With DFT-PBE, we obtain for YRu2P2 (I4/mmm, tetragonal) a heat of formation of -1.04 eV/atom. Calculations on CoPd3Cu2Sn6 (P-3m1, trigonal) with DFT-r2SCAN (remark: doubtful: it includes the strain energy of another functional's geometry) yield a heat of formation of -0.24 eV/atom. With SevenNet-0+D3(BJ) (machine-learned potential), we obtain for YSc4AlN6 (Cm, monoclinic) a heat of formation of -1.88 eV/atom. With DFT-PBE, we obtain for MgCd2O3 (P3m1) a heat of formation of -1.52 eV/atom. Calculations on a sheet of NbMoSe4 with DFT-PBE yield a heat of formation of -0.76 eV/atom. Calculations on Rb5LiS6 (Amm2, orthorhombic) with SevenNet-0+D3(BJ) (machine-learned potential) (remark: doubtful: it relaxed to a cell whose proportions differ from the given one's by over 8%) yield a heat of formation of -0.99 eV/atom. With DFT-PBE, we obtain for Sr2BiNbO6 (P4/mmm, tetragonal) a heat of formation of -2.24 eV/atom. Calculations on 1T-tantalum disulfide with DFT (LDA) (remark: doubtful: it includes the strain energy of another functional's geometry) yield a heat of formation of -1.22 eV/atom. When TaS2 (phase not stated) is measured, the formation enthalpy is -84.6 kcal/mol (298 K).